Computed values

With r2SCAN+rVV10, we obtain for anatase-phase TiO2 in which 1 La and 1 V replace Ti atoms in a cell of 16 formula units (lowest-energy config. found, stress σ = 0, s.g. P1) (remark: not checked against measurements) a shortest lattice parameter of 3.782 angstrom, a median of the lattice constants a, b and c of 3.785 angstrom, a largest lattice constant of 9.872 angstrom, a cell volume per formula unit of 35.32 Å³ and a maximum displacement d_max from ideal sites of 0.89 angstrom. Calculations on α-PbO2-type TiO2 with 2 W for Ti and 1 Ti vacancy in 16 formula units (lowest-energy config. found, stress σ = 0, s.g. C2) with r2SCAN+rVV10 (remark: not checked against measurements; the α-PbO2-type cell's phonons weren't tested) yield a shortest lattice parameter of 4.538 angstrom, a median of the lattice constants a, b and c of 4.927 angstrom, a largest lattice constant of 5.518 angstrom, a cell volume per formula unit of 30.84 Å³ and a maximum displacement d_max from ideal sites of 0.29 angstrom.